Simulation summary

* antifluorite Li2Te (Fm-3m, no. 225): PBE calculated smallest direct gap 3.135 eV